At the PBEsol level, CuGeSr2 [R3m] shows a lowest zone-centre optic mode frequency (negative when imaginary) of 76.90 cm^-1, a basal-plane ρe-ph at 300 K of 47.54 micro-ohm cm, a phonon-limited electrical resistivity ρc at 300 K of 672.7 micro-ohm cm, an electron-phonon coupling strength λ of 0.429 and a conduction-electron mean free path at 300 K of 3.972 nm. According to r2SCAN, SrPbCdO2ICl [Cm] (remark: without LO-TO splitting) has a highest-frequency Γ mode without LO–TO splitting of 511 cm^-1.